Calculated properties

Formula  System  Theory  Remark  Result
otherwise hydrogen-passivated GaN(0001) with an in-plane strain of +3.0%  reaction NH3(g) + CH3* → NH2* + CH4(g) (exchange with a surface group; the molecule's H atom bonds to the surface group's C atom, and the rest of the molecule stays on the surface) at a surface Ga atom, H adatoms at 0.75 per surface atom, one of them on an adjacent Ga, 1.11 nm² cell  r²SCAN+rVV10  -  zero-point correction to the activation barrier (from the adsorbed state) -0.17 eV; zero-point correction to the transition-state energy (relative to the separated reactants) -0.03 eV; zero-point correction to the adsorption energy before reaction 0.14 eV; zero-point correction to the reaction energy (from the separated reactants to the separated products) 0.04 eV
otherwise H-terminated Si(001)-(2×1)  reaction F* + H* → HF(g) (recombinative desorption) at facing atoms of two dimer rows (Si-F and Si-H), periodic cell with a 2.36 nm² cross section  r²SCAN+rVV10  -  zero-point correction to the activation barrier -0.06 eV; zero-point correction to the reaction energy (to the separated products) -0.03 eV
4H-SiC(000-1) with an adlayer of H  reaction NH2(g) + H* → NH3(g) (abstraction by a radical) at a surface C atom, periodic cell with a 0.98 nm² cross section  r²SCAN+rVV10  -  zero-point correction to the activation barrier (from the adsorbed state) -0.06 eV; zero-point correction to the transition-state energy (relative to the separated reactants) -0.03 eV; zero-point correction to the adsorption energy before reaction 0.03 eV; zero-point correction to the reaction energy (from the separated reactants to the separated products) 0.12 eV
bare Si0.5Ge0.5(100) surface, buckled-dimer p(2×2) phase  etch step (*Ge)2(*SiF)GeF → (*Ge)2GeF2 + *Si (F moving from its neighbour; once the site has reacted with 1 F2), periodic slab with a lateral area of 1.22 nm²  r²SCAN+rVV10  one random arrangement of the alloy  zero-point correction to the activation barrier -0.04 eV; zero-point correction to the reaction energy -0.03 eV